crystal	theory	shortest bond from adsorbate Ti to surface N [Å]	shortest bond from adsorbate Ti to surface Ti [Å]	shortest bond from adsorbate N to surface Ti [Å]	Ti-N bond length within the adsorbate [Å]	N-H bond length within the adsorbate [Å]
Ti(NH) adsorbate on the N/Ti-terminated TiN(100) facet	rev-vdW-DF2	1.91	2.81	2.07	1.80	1.02